Simulation summary

HSE run on wurtzite AlN with Be on 8.33% of the cation sites and Hf on 8.33% of the cation sites, stress-free, one quasi-random Al40Be4Hf4N48 cell, single domain (remark: not checked against measurements) finished: elastic constant C11 = 368 GPa, elastic constant C12 = 141 GPa, elastic constant C13 = 120 GPa, elastic constant C33 = 303 GPa, elastic constant C44 = 113 GPa